{"formula": "CKNS(010) surface", "sg": "Pbcm, #57", "case": "13.1 Å film", "xc": "PBEsol", "calculated smallest direct gap [eV]": 4.150}
{"formula": "Pb2Se3Tl2(110) surface", "sg": "C2/m, #12", "case": "8.2 Å film", "xc": "HSE06", "ionization energy [eV]": 4.92}